First-principles data

Zn3Se2Te (F222, #22) / GGA-PBEsol / shear modulus (Hill average) 26.44 GPa / Young's modulus (Hill average) 69.10 GPa / Poisson's ratio (Hill average) 0.307 / longitudinal speed of sound in a polycrystal 4.149 km/s / transverse speed of sound in a polycrystal 2.190 km/s / elastic Debye temperature 252.1 K
AgCd2Au7 (Cm, #8) / PET-MAD-S 1.6 (machine-learned potential) / shear modulus (Hill average) 20.92 GPa / Young's modulus (Hill average) 58.93 GPa / highest zone-centre vibration of the computed cell 137.7 cm⁻¹ / energy of mixing from Au7Ag3 and Au7Cd3 in the C2/m structure -12.80 meV/atom / Poisson's ratio (Hill average) 0.408 / longitudinal speed of sound in a polycrystal 2.933 km/s
HgMgSe2 (Pmn2_1, #31) / GGA-PBEsol / shear modulus (Hill average) 14.45 GPa / Young's modulus (Hill average) 39.43 GPa / Poisson's ratio (Hill average) 0.364 / longitudinal speed of sound in a polycrystal 3.424 km/s / transverse speed of sound in a polycrystal 1.582 km/s / elastic Debye temperature 175.7 K
In8Au3Ag (P422, #89) / PET-OMat-S (machine-learned potential) / shear modulus (Hill average) 7.97 GPa / Young's modulus (Hill average) 22.84 GPa / highest zone-centre vibration of the computed cell 128.6 cm⁻¹ / energy of mixing from AgIn2 and AuIn2 in the I4/mcm structure -1.730 meV/atom / Poisson's ratio (Hill average) 0.432 / longitudinal speed of sound in a polycrystal 2.644 km/s